Computed values

Q: What does DFT (r2SCAN) give for Sr4Nb3O10 (I4/mmm) (remark: metallic, and in good metals electrons carry most of the heat)?
A: The bulk over shear modulus is 2.11, the longitudinal sound speed is 6.91 km/s, the transverse sound speed is 3.73 km/s, the mean sound speed is 4.16 km/s, the Debye temperature is 517 K and the minimum lattice thermal conductivity is 1.4 W/(m K).

Q: What does r2SCAN+U give for trigonal Ba₃Bi₂MnO₉ (P3̄m1) (remark: metallic, and in good metals electrons carry most of the heat)?
A: The bulk over shear modulus is 1.75, the longitudinal sound speed is 5.44 km/s, the transverse sound speed is 3.10 km/s, the mean sound speed is 3.45 km/s, the Debye temperature is 417 K and the minimum lattice thermal conductivity is 1.1 W/(m K).

Q: What does DFT (r2SCAN) give for tetragonal VRh₃Ga₂ (P4/mmm) (remark: metallic, and in good metals electrons carry most of the heat)?
A: The bulk over shear modulus is 2.23, the longitudinal sound speed is 5.83 km/s, the transverse sound speed is 3.09 km/s, the mean sound speed is 3.45 km/s, the Debye temperature is 430 K and the minimum lattice thermal conductivity is 1.2 W/(m K).

Q: What does DFT (r2SCAN) give for antiperovskite Mg₃BiN?
A: The bulk over shear modulus is 1.31, the longitudinal sound speed is 5.31 km/s, the transverse sound speed is 3.27 km/s, the mean sound speed is 3.61 km/s, the Debye temperature is 418 K and the minimum lattice thermal conductivity is 1.0 W/(m K).

Q: What does r2SCAN+U give for tetragonal Ba₃CoO₅ (I4/mcm)?
A: The bulk over shear modulus is 2.03, the longitudinal sound speed is 4.66 km/s, the transverse sound speed is 2.54 km/s, the mean sound speed is 2.84 km/s, the Debye temperature is 327 K and the minimum lattice thermal conductivity is 0.81 W/(m K).

Task: estimate the DFT (r2SCAN) result for orthorhombic Sn₃SbF₉ (Pbcm).
Answer: bulk over shear modulus 1.66, longitudinal sound speed 2.55 km/s, transverse sound speed 1.47 km/s, mean sound speed 1.63 km/s, Debye temperature 188 K and minimum lattice thermal conductivity 0.45 W/(m K)

Q: What does DFT (r2SCAN) give for Ba2Au3Sn4Sb (P-4m2) (remark: metallic, and in good metals electrons carry most of the heat)?
A: The bulk over shear modulus is 2.94, the longitudinal sound speed is 3.12 km/s, the transverse sound speed is 1.51 km/s, the mean sound speed is 1.70 km/s, the Debye temperature is 167 K and the minimum lattice thermal conductivity is 0.37 W/(m K).

Q: What does DFT (r2SCAN) give for Mg2Ni2Ga3 (C2/m) (remark: metallic, and in good metals electrons carry most of the heat)?
A: The bulk over shear modulus is 1.77, the longitudinal sound speed is 5.32 km/s, the transverse sound speed is 3.02 km/s, the mean sound speed is 3.36 km/s, the Debye temperature is 404 K and the minimum lattice thermal conductivity is 1.0 W/(m K).

Q: What does DFT (r2SCAN) give for cubic ScZrFe₄ (F4̄3m) (remark: metallic, and in good metals electrons carry most of the heat)?
A: The bulk over shear modulus is 1.62, the longitudinal sound speed is 5.95 km/s, the transverse sound speed is 3.46 km/s, the mean sound speed is 3.84 km/s, the Debye temperature is 467 K and the minimum lattice thermal conductivity is 1.2 W/(m K).

Q: What does DFT (r2SCAN) give for cubic UNi₄Sn (F4̄3m) (remark: metallic, and in good metals electrons carry most of the heat)?
A: The bulk over shear modulus is 3.28, the longitudinal sound speed is 4.43 km/s, the transverse sound speed is 2.06 km/s, the mean sound speed is 2.32 km/s, the Debye temperature is 284 K and the minimum lattice thermal conductivity is 0.81 W/(m K).

Q: What does r2SCAN+rVV10 give for InSn3Te4 (P4/mmm) (remark: metallic, and in good metals electrons carry most of the heat)?
A: The bulk over shear modulus is 1.89, the longitudinal sound speed is 3.49 km/s, the transverse sound speed is 1.94 km/s, the mean sound speed is 2.16 km/s, the Debye temperature is 205 K and the minimum lattice thermal conductivity is 0.41 W/(m K).

Task: estimate the DFT (r2SCAN) result for monoclinic Sn₅F₁₂ (P2₁/c).
Answer: bulk over shear modulus 1.12, longitudinal sound speed 2.33 km/s, transverse sound speed 1.49 km/s, mean sound speed 1.63 km/s, Debye temperature 190 K and minimum lattice thermal conductivity 0.45 W/(m K)

Q: What does DFT (r2SCAN) give for orthorhombic CaAuGe (Pnma) (remark: metallic, and in good metals electrons carry most of the heat)?
A: The bulk over shear modulus is 1.78, the longitudinal sound speed is 4.00 km/s, the transverse sound speed is 2.27 km/s, the mean sound speed is 2.52 km/s, the Debye temperature is 272 K and the minimum lattice thermal conductivity is 0.62 W/(m K).

Q: What does DFT (r2SCAN) give for orthorhombic AgSb₅O₁₃ (Cmcm)?
A: The bulk over shear modulus is 2.36, the longitudinal sound speed is 5.77 km/s, the transverse sound speed is 3.00 km/s, the mean sound speed is 3.36 km/s, the Debye temperature is 427 K and the minimum lattice thermal conductivity is 1.2 W/(m K).

Task: estimate the DFT (r2SCAN) result for triclinic Pd₁₃B₂ (P1̄) (remark: metallic, and in good metals electrons carry most of the heat).
Answer: bulk over shear modulus 4.15, longitudinal sound speed 4.56 km/s, transverse sound speed 1.95 km/s, mean sound speed 2.20 km/s, Debye temperature 271 K and minimum lattice thermal conductivity 0.81 W/(m K)

Task: estimate the DFT (r2SCAN) result for rhombohedral SrRh₃ (R3̄m) (remark: metallic, and in good metals electrons carry most of the heat).
Answer: bulk over shear modulus 3.31, longitudinal sound speed 4.46 km/s, transverse sound speed 2.07 km/s, mean sound speed 2.33 km/s, Debye temperature 263 K and minimum lattice thermal conductivity 0.69 W/(m K)

Q: What does r2SCAN+rVV10 give for trigonal BaSrAg₂P₂ (P3̄m1)?
A: The bulk over shear modulus is 1.55, the longitudinal sound speed is 4.47 km/s, the transverse sound speed is 2.63 km/s, the mean sound speed is 2.92 km/s, the Debye temperature is 300 K and the minimum lattice thermal conductivity is 0.65 W/(m K).

Q: What does DFT (r2SCAN) give for LaFeCuAl5 (Imm2) (remark: metallic, and in good metals electrons carry most of the heat)?
A: The bulk over shear modulus is 1.40, the longitudinal sound speed is 6.19 km/s, the transverse sound speed is 3.74 km/s, the mean sound speed is 4.13 km/s, the Debye temperature is 474 K and the minimum lattice thermal conductivity is 1.1 W/(m K).

Task: estimate the r2SCAN+rVV10 result for orthorhombic La₂YCuTe₅ (Cmc2₁).
Answer: bulk over shear modulus 1.89, longitudinal sound speed 3.79 km/s, transverse sound speed 2.11 km/s, mean sound speed 2.35 km/s, Debye temperature 225 K and minimum lattice thermal conductivity 0.46 W/(m K)

Task: estimate the DFT (r2SCAN) result for orthorhombic ScPtZn₂ (Pmmn) (remark: metallic, and in good metals electrons carry most of the heat).
Answer: bulk over shear modulus 2.56, longitudinal sound speed 4.32 km/s, transverse sound speed 2.19 km/s, mean sound speed 2.46 km/s, Debye temperature 293 K and minimum lattice thermal conductivity 0.78 W/(m K)

Q: What does DFT (r2SCAN) give for Sc3Pd2CuIn3 (P-62m) (remark: metallic, and in good metals electrons carry most of the heat)?
A: The bulk over shear modulus is 2.16, the longitudinal sound speed is 4.76 km/s, the transverse sound speed is 2.55 km/s, the mean sound speed is 2.85 km/s, the Debye temperature is 318 K and the minimum lattice thermal conductivity is 0.77 W/(m K).

Task: estimate the DFT (r2SCAN) result for orthorhombic perovskite NaSbO₃.
Answer: bulk over shear modulus 1.40, longitudinal sound speed 7.18 km/s, transverse sound speed 4.34 km/s, mean sound speed 4.80 km/s, Debye temperature 637 K and minimum lattice thermal conductivity 1.8 W/(m K)

Q: What does DFT (r2SCAN) give for Sc3RhPd2Ga3 (P-62m) (remark: metallic, and in good metals electrons carry most of the heat)?
A: The bulk over shear modulus is 2.82, the longitudinal sound speed is 5.01 km/s, the transverse sound speed is 2.46 km/s, the mean sound speed is 2.76 km/s, the Debye temperature is 320 K and the minimum lattice thermal conductivity is 0.84 W/(m K).

Q: What does DFT (r2SCAN) give for orthorhombic V₆FeRu (Cmmm) (remark: metallic, and in good metals electrons carry most of the heat)?
A: The bulk over shear modulus is 1.98, the longitudinal sound speed is 6.21 km/s, the transverse sound speed is 3.42 km/s, the mean sound speed is 3.81 km/s, the Debye temperature is 485 K and the minimum lattice thermal conductivity is 1.3 W/(m K).